Calculated properties

freestanding ZrO2 membrane with (001) faces and 6 cation layers, derived from the monoclinic P21/c polymorph, bare 2×1 supercell of 54 Å² with 1 Be substituting for Zr and 1 O vacancy, dopants in cation layer 2 from the surface by r2SCAN+rVV10 (remark: this method missed its lab check; the doped film is only metastable with the dopants in the middle) => segregation energy of Be from the film's middle, negative if favorable -0.673 eV per Be
a free-standing (100) film of 6 cation layers cut from polar orthorhombic (Pca21) HfO2, polar axis c, 1×2 cell, bare, doped with 1 Be for Hf and 1 O vacancy per 51 Å² cell, dopants in the outermost cation layer by r2SCAN+rVV10 (remark: this method missed its lab check; the doped film is only metastable; the doped film is only metastable with the dopants in the middle; includes a rearrangement of a face with the dopants in the middle) => segregation energy of Be from the film's middle, negative if favorable -2.024 eV per Be